Computed values

formula  system  functional  remark  elastic constant C44 [GPa]  elastic constant C55 [GPa]  elastic constant C66 [GPa]
Pca2₁ Hf0.5Zr0.5O2 with 3.12% Ca on cation sites, compensated by vacancies on 1.56% of O sites  single-domain (001) epitaxial film at +1% in-plane biaxial strain, single Zr16Hf15CaO63 SQS, 1 ∥ long axis, 3 ∥ polarization defined relative to the fluorite phase  PBEsol  not checked against measurements  80  73  105